cubic perovskite BaTiO$_{3}$ | r²SCAN+rVV10 | ρ 6.13 g/cm3 | E$_{compound}$ − E$_{competing}$ phases 5 meV per atom | cohesive energy (E$_{coh}$) 6.62 eV atom⁻¹; vs expt.: density 6.017 g/cm³ (cubic, above 393 K)